a-HfO2 with an OH site density of 6.7 sites/nm², reaction [C5H7O2]* + Hf(OtBu)4 → OtBu* + [C5H7O2]Hf(OtBu)3* (Hf(OtBu)4 = tetrakis(tert-butoxo)hafnium) at a full inhibitor layer of acetylacetone (enol) (bound by Hacac + OH* → C5H7O2* + H2O; 3.3 per nm²), less one molecule per cell,, 1.19 nm² surface unit cell by rev-vdW-DF2//r²SCAN+rVV10 (remark: not checked against measurements; one patch of a glass that a learned potential made) => ΔEr for forming the adsorbed products from the non-interacting reactants 0.28 eV
the gas-phase reaction Mo((CH3)3CN)2(N(CH3)2)2 → MoH((CH3)3CN)2(N(CH3)2) + CH3NCH2 by optB88-vdW//PBE0-D3(BJ) (remark: the same calculation in ωB97M-V missed its lab check on main-group barriers) => single-step activation enthalpy at 298 K 178.4 kJ mol⁻¹
Si3N4 on polar Al0.25Ga0.75N surfaces, N atom (bonded to 1 H at 1.02 Å, 2 Si at 1.82 Å and 1 Ga at 2.01 Å; bonded to the added H; 1.2 Å into the amorphous Si3N4 from the interface at the metal face (0001) of Al0.25Ga0.75N) at interstitial H (charge +1; 1.5 Å into the amorphous Si3N4 from the interface at the metal face (0001) of Al0.25Ga0.75N) in a stack by HSE06 ΔSCF (remark: atoms' shifts narrowly missed their lab check; one small model of the interface; includes this model's interface dipole) => N 1s XPS chemical shift relative to the average binding energy inside defect-free Al0.25Ga0.75N 2.25 eV
gaseous ZnMe2(NCMe), NCMe: acetonitrile by PBE0-D3(BJ) => dipole moment μ 5.47 D, HOMO energy level -6.48 eV, theoretical ΔE_HOMO-LUMO 5.93 eV, E_ZPVE 305.8 kJ mol⁻¹, standard molar entropy at 298 K 447 J/(mol K), strongest IR band position (harmonic) 715 cm-1